lead titanium oxide (Pb9TiO11) (space group P4) / DFT (LDA) / hole conductivity effective mass (directional harmonic mean): 1.585 m0
cadmium gallium tin oxide (Cd3Ga2SnO8) (space group Cm), under biaxial strain of -2% in the (100) plane / PBE+D3(BJ) / CBM effective mass: 0.13 m0